DFT results

compound  space group  system  functional  result  measured
cubic AgZn₂Sn  F4̄3m, no. 216  -  PBEsol  volumetric mass density 8.111 g/cm3; avg. NN distance rNN 2.875 angstrom; cell length a 6.639 angstrom; average Ag-site bond length (8 nearest neighbors) 2.875 angstrom  -
rock-salt InN  Fm-3m  -  PBE  volumetric mass density 8.197 g/cm3; avg. NN distance rNN 2.354 angstrom; cell length a 4.708 angstrom; average N-site bond length (6 nearest neighbors) 2.354 angstrom  InN (wurtzite, P63mc): density 6810 kg/m³ (300 K)
trigonal In₂Ga₃AlN₆  P3m1, no. 156  -  PBEsol  volumetric mass density 6.063 g/cm3; avg. NN distance rNN 1.959 angstrom; cell length a 3.275 angstrom; cell length c 16.21 angstrom; average N-site bond length (4 nearest neighbors) 2.015 angstrom  -
tetragonal Zr₂N₂O  I4/mmm, no. 139  -  PBEsol  volumetric mass density 4.283 g/cm3; avg. NN distance rNN 2.035 angstrom; cell length a 3.991 angstrom; cell length c 11.02 angstrom; average Zr-site bond length (4 nearest neighbors) 2.101 angstrom  -
rhombohedral HfTa₂Nb₂Ge₅  R3m, no. 160  -  r2SCAN  volumetric mass density 9.873 g/cm3; avg. NN distance rNN 2.615 angstrom; cell length a 3.729 angstrom; cell length c 45.64 angstrom; average Ge-site bond length (6 nearest neighbors) 2.637 angstrom  -
La2RuTiO6  R-3  -  PBE  volumetric mass density 6.969 g/cm3; avg. NN distance rNN 2.072 angstrom; cell length a 5.710 angstrom; cell length c 13.24 angstrom; average Ti-site bond length (6 nearest neighbors) 1.973 angstrom  -
monoclinic SbTeI  P2₁/c, no. 14  -  r2SCAN+D3(BJ)  volumetric mass density 5.502 g/cm3; avg. NN distance rNN 2.907 angstrom; cell length a 7.516 angstrom; unit-cell parameter b 8.584 angstrom; cell length c 7.521 angstrom; cell angle beta (conventional cell) 110.6 degrees  SbTeI (orthorhombic): density 5.96 g/cm³ (X-ray density)
monoclinic PbZn₃Se₂Te₂  Pm, no. 6  -  r2SCAN  volumetric mass density 5.872 g/cm3; avg. NN distance rNN 2.582 angstrom; cell length a 5.999 angstrom; unit-cell parameter b 4.207 angstrom; cell length c 9.190 angstrom; cell angle beta (conventional cell) 95.31 degrees  -
hexagonal AsVSe₄  P6̄m2, no. 187  -  PBE+D3(BJ)  volumetric mass density 5.858 g/cm3; avg. NN distance rNN 2.575 angstrom; cell length a 3.355 angstrom; cell length c 12.85 angstrom; average As-site bond length (6 nearest neighbors) 2.649 angstrom  -
tetragonal Ti₅B₂Si  I4/mcm, no. 140  -  r2SCAN  volumetric mass density 4.476 g/cm3; avg. NN distance rNN 2.282 angstrom; cell length a 6.083 angstrom; cell length c 11.59 angstrom; d_avg (Ti site to first-shell neighbours) 2.539 angstrom  -
hexagonal BiAs  P6₃/mmc, no. 194  -  PBEsol  volumetric mass density 8.838 g/cm3; avg. NN distance rNN 2.995 angstrom; cell length a 4.085 angstrom; cell length c 7.383 angstrom; shortest distance between bismuth and a neighbouring atom 2.995 angstrom  -
rhombohedral CdHgSeTe  R3m, no. 160  -  PBEsol  volumetric mass density 6.862 g/cm3; avg. NN distance rNN 2.697 angstrom; cell length a 4.467 angstrom; cell length c 21.83 angstrom; average Cd-site bond length (4 nearest neighbors) 2.721 angstrom  -
purple plague (AuAl2)  Fm-3m  +1.5% uniaxial strain along [001]  PBEsol  volumetric mass density 7.691 g/cm3; avg. NN distance rNN 2.601 angstrom; shortest center-to-vertex distance in the Au coordination polyhedron 2.601 angstrom; longest Au bond length in the first coordination shell 2.601 angstrom; average transverse strain -0.589 %  unstrained AuAl2 (fcc, Fm-3m): density 7.71 g/cm³ (X-ray density from lattice constant)
InGaO3  R3c  -  PBEsol  volumetric mass density 6.980 g/cm3; avg. NN distance rNN 1.979 angstrom; cell length a 5.268 angstrom; cell length c 13.81 angstrom; average In-site bond length (6 nearest neighbors) 2.184 angstrom  -
tetragonal BaCaHf₂O₆  P4/mmm, no. 123  -  r2SCAN  volumetric mass density 7.509 g/cm3; avg. NN distance rNN 2.213 angstrom; cell length a 4.116 angstrom; cell length c 8.229 angstrom; average Ca-site bond length (12 nearest neighbors) 2.870 angstrom  -
SnGePb3  Cm  -  r2SCAN  volumetric mass density 7.371 g/cm3; avg. NN distance rNN 2.822 angstrom; cell length a 8.104 angstrom; unit-cell parameter b 4.669 angstrom; cell length c 19.54 angstrom; cell angle beta (conventional cell) 97.74 degrees  -
zincblende NbN  F4̄3m, no. 216  -  LDA  volumetric mass density 6.854 g/cm3; avg. NN distance rNN 2.034 angstrom; cell length a 4.697 angstrom; shortest distance between niobium and a neighbouring atom 2.034 angstrom  NbN (NaCl type, Fm-3m): density 8.4 g/cm³
L12 Pt₃Sn  Pm3̄m, no. 221  biaxially strained by -0.75% in the (110) plane  PBEsol  volumetric mass density 18.29 g/cm3; avg. NN distance rNN 2.812 angstrom; shortest center-to-vertex distance in the Sn coordination polyhedron 2.812 angstrom; longest Sn bond length in the first coordination shell 2.859 angstrom; ε⊥ (normal to the (110) plane) 0.902 %  -
AlAg  R-3m  -  PBE  volumetric mass density 6.599 g/cm3; avg. NN distance rNN 2.811 angstrom; cell length a 2.964 angstrom; cell length c 13.38 angstrom; shortest distance between silver and a neighbouring atom 2.811 angstrom  -
Sn5S2Se3  C2/m  -  PBEsol  volumetric mass density 5.882 g/cm3; avg. NN distance rNN 2.904 angstrom; cell length a 13.76 angstrom; unit-cell parameter b 4.153 angstrom; cell length c 10.15 angstrom; cell angle beta (conventional cell) 119.4 degrees  -
GeGa2Te4  I-4m2  -  PBEsol  volumetric mass density 6.469 g/cm3; avg. NN distance rNN 2.793 angstrom; cell length a 5.738 angstrom; cell length c 11.27 angstrom; average Ga-site bond length (6 nearest neighbors) 2.841 angstrom  -
cubic Sr₂LuIn  Fm3̄m, no. 225  -  PBE  volumetric mass density 5.379 g/cm3; avg. NN distance rNN 3.599 angstrom; cell length a 8.312 angstrom; average Lu-site bond length (8 nearest neighbors) 3.599 angstrom  -
tetragonal Al₄Bi₂AsSb  P4̄2m, no. 111  -  r2SCAN  volumetric mass density 5.186 g/cm3; avg. NN distance rNN 2.595 angstrom; cell length a 6.132 angstrom; cell length c 6.152 angstrom; average Bi-site bond length (4 nearest neighbors) 2.718 angstrom  -
ZrTaSi  Ima2  -  r2SCAN  volumetric mass density 9.475 g/cm3; avg. NN distance rNN 2.670 angstrom; cell length a 5.176 angstrom; unit-cell parameter b 6.379 angstrom; cell length c 6.374 angstrom; average Zr-site bond length (15 nearest neighbors) 3.111 angstrom  -